{"compound": "amorphous InGaZnO4 with 6.9 OH per nm²", "system": "band of the O-H stretch of hydrogen-bonded OH bonded to Ga and In (one mode per cell) at the reacting site after the step O-H* + O-MoO2Cl* → (O)2MoO2* + HCl (earlier: MoO2Cl2 binds at O-H and loses Cl as HCl), 1.2 nm² cell", "method": "r²SCAN+rVV10", "remark": "not checked against measurements; one small patch, and a learned potential made the glass; the product may have lower forms", "integrated IR absorption intensity per cell, polarised along the surface normal [km/mol]": 39}
{"compound": "amorphous SiO2 with 4.1 OH per nm²", "system": "band of the symmetric Si-O stretch of OH bonded to Si (mixed with the Si-O stretch of OH bonded to Si; bend of OH bonded to Si; one mode per cell) at the reacting site before the step O-H* + SiMe3Cl → O-SiMe3* + HCl, 1.5 nm² cell", "method": "r²SCAN+rVV10", "remark": "not checked against measurements; one small patch, and a learned potential made the glass", "integrated IR absorption intensity per cell, polarised along the surface normal [km/mol]": 0.0}
{"compound": "β-Si3N4(0001) with 6.0 NH2/nm² and 6.0 NH/nm²", "system": "band of the Si-N stretch of NH2 bonded to Si (mixed with the rock of CH3 bonded to Si; one mode per cell) at the reacting site after the step N-H* + SiMe3Cl → N-SiMe3* + HCl, 1.5 nm² surface cell", "method": "rev-vdW-DF2", "remark": "not checked against measurements; the product may have lower forms", "integrated IR absorption intensity per cell, polarised along the surface normal [km/mol]": 0.9}
{"compound": "ruthenium(0001) carrying a quarter monolayer of oxygen in hcp hollows, (2×2)", "system": "band of the antisymmetric Ru-O stretch of O bonded to Hf and three Ru (2 modes per cell) at the reacting site after the step Hf(NMe2)4 → Hf(NMe2)3* + NMe2*, 1.0 nm² surface cell", "method": "rev-vdW-DF2", "remark": "not checked against measurements; the product may have lower forms", "integrated IR absorption intensity per cell, polarised along the surface normal [km/mol]": 0.8}